Calculated properties

| formula | symmetry | method | result |
|---|---|---|---|
| B2Al2N3As | Pmm2 | LDA | N(E) within ~0.2 eV of EF 0.176 states/eV per atom |
| rhombohedral Mo2SSe2Te | No. 160 | rVV10 | volume per atom 22 Å³ per atom |
| HfPdAgCd | F-43m | PBEsol+SOC | volume per atom 17 Å³ per atom |
| orthorhombic Ba3OSi | No. 74 | r2SCAN | volume per atom 31 Å³ per atom |